Calculated properties

| Compound | Symmetry | Functional | Remark | Maximum zone-center phonon frequency (no LO-TO splitting) [cm^-1] |
|---|---|---|---|---|
| Mo₃Sn₂W₃ | R-3, rhombohedral | DFT-PBEsol | without LO-TO splitting | 250 |